Calculated properties

Formula	Space group	Case	Method	Remark	Result
bilayer of GaSe-type GaInSe2 (Se-In-Ga-Se from the bottom) on SnSe2 in AbC AbbA stacking	-	site order bottom to top, uppercase = anion, coherently strained layers	rev-vdW-DF2	not checked against measurements; sensitive to the choice of valence shells	interlayer separation measured between the facing planes of atoms 2.986 Å
A-La₂O₃	-	complex formed by the O vacancy and a substitutional Hf impurity at the La site, lowest-energy configuration for each charge state	HSE06	not checked against measurements	lowest eigenvalue of the elastic dipole tensor in charge state +1, with the Fermi level at the VBM (positive for lattice expansion) -5.6 eV; second-largest principal value of the elastic dipole tensor Pij at q = +1 with the Fermi level at the valence band edge (positive sign for expansion) -4.0 eV; highest principal component of the elastic dipole tensor, P_max (charge state +1, Fermi level at the valence band maximum, positive for expansion of the host) 0.7 eV
Cl substituting for Co at the coincidence interface of B20 CoSi(001) with Ti(0001)	-	one solute atom per 1.15 nm², matched at 6:15 surface cells, rotated by 0°, Ti strained by 3.4% and -0.5%	RPBE	the same calculation in r2SCAN missed its lab check; an idealized interface, with no sites tried inside the Ti; the partner has distorted; a lower, rearranged form isn't counted; the interface was relaxed in a higher electronic state; the conductor would break within itself first	effect of solute on work of separation, per solute atom, Rice-Wang (positive = cohesion-enhancing, negative = embrittling), CoSi-side fracture surface carrying the solute -2.11 eV
wurtzite GaN	P63mc	Mg on Ga's site next to P on N's site, charge 0, spin 1/2, about C3v symmetry, nucleus: P with 3 Ga at 2.23 Å and 1 Mg at 2.49 Å, part of the defect and with the most spin	PBEsol on HSE06 geometries	-	spin density integrated over the atom's Voronoi cell 0.428 electrons
F₂ on the chlorinated rutile TiO₂(110) surface carrying 2.6 terminal and 2.6 bridging Cl atoms per nm²	-	non-dissociative adsorption, θ = 0.87 nm⁻²	r2SCAN+rVV10	at best metastable, as a reacted form is lower in r2SCAN+rVV10	shortest bond from adsorbate F to surface Ti 2.42 Å; largest change in F-F bond length on adsorption 0.042 Å
aqueous conversion of [Sn(HSO4)(SO4)(OH)(H2O)3] (octahedral, singlet, ligand bound by 2 sulfuryl O, protonated at sulfuryl O) to [Sn(SO4)2(H2O)4] (octahedral, singlet, ligand bound by 2 sulfuryl O)	-	balanced by liquid water; ligand, in any protonation state: sulfate	ωB97M-V/SMD//B3LYP-D4 with no outer waters	not checked against measurements	standard Gibbs energy difference (products − reactants) at 25 °C 8.2 kJ/mol
a 4-atom Sb cluster on bare TaC(100)	-	lowest heaped or upright form	r2SCAN+rVV10	-	minimum Sb-Sb interatomic distance in the cluster 2.82 Å; shortest bond length to surface C 2.22 Å; Σq_Bader over the cluster atoms -0.44 e; net Hirshfeld spin moment of the cluster 0.0 μ_B; adhesion energy relative to the free cluster frozen in its supported geometry (positive = bound) 5.34 eV
entrance-channel complex of the protolysis VCl₄(g) + HN(CH₃)₂(g) → V(N(CH₃)₂)Cl₃(g) + HCl(g)	-	doublet spin state	r2SCAN-D4//ωB97X-D3(BJ)	not checked against measurements	enthalpy at 298 K with respect to the infinitely separated reactants -81.9 kJ/mol
amorphous In-Ga-Zn oxide (In:Ga:Zn = 1:3:2)	-	O atom (bonded to 2 Ga and 1 Zn; 3.55 Å from the defect) at interstitial H (charge +1; as a hydroxyl; nearest metals Ga at 2.3 Å, Zn at 2.4 Å, Zn at 2.5 Å, Zn at 2.7 Å and Ga at 2.9 Å)	HSE06 on r2SCAN geometries	such values missed their lab check; a learned potential made the glass; includes a lasting rearrangement of the glass	¹⁷O C_Q 5.95 MHz
C on Si's site with added F near the interface of SiO2 on the polar faces of 4H-SiC	-	3.2 Å into the 4H-SiC from interface 1, the Si face, (0001), of 4H-SiC against SiO2	r²SCAN	one site in one model; a metastable level in HSE06; includes a wider rearrangement of the stack; its depth differs with its charge; the same calculation in HSE06 missed its lab check	E(+2/+1) − EV in terms of the 4H-SiC valence band edge 0.00 eV
cubic Ir	Fm-3m	silver as a solute on the (111) face, surface: vicinal (332) (unreconstructed), step: B (close-packed, triangular microfacet), terrace width: 12.5 Å, line density: 1 Ag/8.1 Å of step, site: substitutional Ag_Ir in the step edge	PBEsol	-	height h above the ideal (unrelaxed) step edge 0.14 Å; lateral offset from the unrelaxed step edge toward the lower terrace 0.02 Å; d_min(Ag-Ir) 2.80 Å
the aqueous equilibrium [MoO(OH)3(H2O)] + C6H6O2 ⇌ [MoO(C6H4O2)(OH)(H2O)] + 2 H2O	-	ligand, in any protonation state: catecholate	ωB97M-V/SMD//B3LYP-D4 with no outer waters	not checked against measurements, and ωB97M-V/SMD's mean absolute error on binding constants is 9.3 log units	log K at 25 °C 4.6; standard free energy of reaction (ΔG°_r, 25 °C) -26.5 kJ/mol